First-principles data

formula & space group & system & method & remark & result \\
\hline
orthorhombic Fe4Co3PtNi2 & Amm2 & - & DFT (r2SCAN) & - & total magnetic moment per atom 1.83 Bohr magnetons per atom \\
Ti4PdS8 & F-43m & - & rev-vdW-DF2 & - & computed electronic gap between occupied and empty levels 0.000 eV \\
Gd2TaNbO8 & P2 & - & PBEsol+SOC & - & max. atomic spin moment ms 6.742 Bohr magnetons; maximum on-site orbital magnetic moment (absolute value) 0.015 Bohr magnetons \\
Sc3Pt2Sn3 & P-62m & (10-10) surface, 6.4 Å film & DFT (r2SCAN) & - & mean distance to the closest neighbouring atom 2.744 Å; slab thickness between the outermost nuclei 4.801 Å; minimum distance between any two atoms 2.689 Å \\
CsCl-type PdAl & - & palladium-site iron (Fe_Pd), 1-in-16 replacement & hybrid DFT (HSE06) & - & mean density of states in a window of roughly ±0.4 eV centred on EF 0.291 states/eV per atom; spin polarization near the Fermi level -3.05 %; net spin magnetisation per cell 2.494 Bohr magnetons; max. atomic spin moment ms 2.396 Bohr magnetons \\
orthorhombic Zr3CP(100) & Cmcm & 3.4 Å thick film & BLYP & - & mean density of states in a window of roughly ±0.2 eV centred on EF 1.072 states/eV per atom \\
tetragonal LaSc2Al3(110) & P4/mmm & 7.3 Å thick film & DFT (LDA) & - & work function Φ 3.78 eV \\
monoclinic NbTi5C6(010) & C2/m & 9.2 Å thick film & hybrid DFT (HSE06) & - & mean density of states in a window of roughly ±0.2 eV centred on EF 0.255 states/eV per atom \\
trigonal In5AlN5As & P3m1 & neutral vacant indium site (Va_In) (site 4 of 5), 36 atoms per supercell, pure elements as reference & r2SCAN+rVV10 & doubtful: a label or description may not fit the structure that was computed & E_form -0.57 eV \\
Fe4Co3Ni & Pmmm & - & DFT (r2SCAN) & - & a-axis lattice constant 2.876 Å; cell length b 3.991 Å; c 7.982 Å \\
Sc2C & P-3m1 & - & DFT (r2SCAN) & - & computed Eg 0.00 eV \\
chalcopyrite CuAlS2 & I-42d & - & N12 & - & formation energy from the elements -0.73 eV per atom \\
tetragonal Ca2ScAg3 & P4/mmm & neutral vacant silver site (Va_Ag) (13-fold site), 24-atom host supercell & DFT (r2SCAN) & - & mean density of states in a window of roughly ±0.4 eV centred on EF 0.745 states/eV per atom \\
monoclinic ZnCdHg3S2Te3 & Pm & - & SG4 & - & formation energy from the elements -0.23 eV per atom \\
Pt2Ni3Pd3Ge4Si4 & I4mm & - & PET-OMat-S (machine-learned potential) & - & Hill-averaged shear modulus GH 41.19 GPa; Hill Young's modulus EH 112.6 GPa; frequency of the highest optical mode at Γ in the computed cell 382.7 cm⁻¹; excess enthalpy over a mechanical mixture of Pmm2 PtNi3Ge2Si2 and Pmm2 PtPd3Ge2Si2 18.14 meV per atom; ν (Hill average) 0.367; longitudinal wave velocity of the polycrystalline aggregate 4.586 km s⁻¹ \\
monoclinic Sc3Au2Ga4(001) & C2/m & 14.6 Å thick film & HSE12s & - & computed Eg 0.00 eV \\